Simulation summary

Crystal	Space group	Case	Method	Result
trigonal InAl5AsSb5	P3m1	+1.5% biaxial strain in the (11-20) plane	HSE06 hybrid DFT	lattice constant a 4.396 Å; lattice constant c 21.63 Å; density 4.334 g/cm³; mean distance to the nearest neighbour 2.645 Å; shortest distance from As to its first shell of neighbours 2.482 Å; longest distance from As to its first shell of neighbours 2.689 Å
trigonal Ga5AlPAs5	P3m1	-	r2SCAN meta-GGA	lattice constant a 3.970 Å; lattice constant c 19.64 Å; density 4.838 g/cm³; mean distance to the nearest neighbour 2.428 Å
orthorhombic LaScC	Pmmn	-	r2SCAN meta-GGA	lattice constant a 3.562 Å; lattice constant b 4.623 Å; lattice constant c 8.504 Å; density 4.646 g/cm³; mean distance to the nearest neighbour 2.395 Å
tetragonal InAlSb2	P-4m2	at 3 GPa	r2SCAN meta-GGA	lattice constant a 4.423 Å; lattice constant c 6.245 Å; density 5.238 g/cm³; mean distance to the nearest neighbour 2.677 Å; shortest distance from Sb to its first shell of neighbours 2.646 Å; longest distance from Sb to its first shell of neighbours 2.770 Å
tetragonal Ag8Al	I4/mmm	-	r2SCAN meta-GGA	lattice constant a 8.640 Å; lattice constant c 4.103 Å; density 9.651 g/cm³; mean distance to the nearest neighbour 2.845 Å; shortest distance from Al to its first shell of neighbours 2.857 Å; longest distance from Al to its first shell of neighbours 2.865 Å
hexagonal SrNiO3	P6_3mc	-	HSE06 hybrid DFT	lattice constant a 5.399 Å; lattice constant c 4.775 Å; density 5.352 g/cm³; mean distance to the nearest neighbour 1.997 Å
InGa3As4	Pmm2	-1% biaxial strain in the (010) plane	HSE06 hybrid DFT	lattice constant a 4.047 Å; lattice constant b 8.243 Å; lattice constant c 5.731 Å; density 5.418 g/cm³; mean distance to the nearest neighbour 2.471 Å; shortest distance from As to its first shell of neighbours 2.446 Å
Al5P2AsN2	I-4m2	at 1.5 GPa	r2SCAN meta-GGA	lattice constant a 3.617 Å; lattice constant c 24.25 Å; density 3.138 g/cm³; mean distance to the nearest neighbour 2.152 Å; shortest distance from Al to its first shell of neighbours 1.964 Å; longest distance from Al to its first shell of neighbours 2.369 Å
orthorhombic K2TaNbO6	Imm2	-1% biaxial strain in the (010) plane	r2SCAN meta-GGA	lattice constant a 5.619 Å; lattice constant b 7.998 Å; lattice constant c 5.631 Å; density 5.880 g/cm³; strain normal to the (010) plane 0.485 %
monoclinic Cu2CdSiSeTe3	Cm	-1% uniaxial strain along [100]	HSE06 hybrid DFT	lattice constant a 8.462 Å; lattice constant b 8.606 Å; lattice constant c 7.188 Å; density 5.668 g/cm³; mean distance to the nearest neighbour 2.478 Å; shortest distance from Se to its first shell of neighbours 2.317 Å
KNaLiVTe4	I-4	-	r2SCAN meta-GGA	lattice constant a 7.800 Å; lattice constant c 9.096 Å; density 3.783 g/cm³; mean distance to the nearest neighbour 2.774 Å
orthorhombic Ti2NbAl3	Cmmm	-	r2SCAN meta-GGA	lattice constant a 3.978 Å; lattice constant b 11.94 Å; lattice constant c 4.093 Å; density 4.605 g/cm³; mean distance to the nearest neighbour 2.807 Å